HSE06 gives the C_O–Nb_Hf center in m-hafnia (charge 0, spin 1/2, on the O site with 4 Hf at a mean 2.20 Å, about C1 symmetry, nucleus: Hf with 6 O at 2.03 to 2.28 Å and 1 C at 2.26 Å, 2.26 Å from the atom with the most spin) (remark: hardly checked against measurements for such a metal; this charge is never the stable one; the isotropic part lacks core polarization) a principal ¹⁷⁷Hf hyperfine value (smallest in size) of 24.1 MHz, a principal ¹⁷⁷Hf hyperfine value (middle in size) of 26.0 MHz and a principal ¹⁷⁷Hf hyperfine value (largest in size) of 38.4 MHz.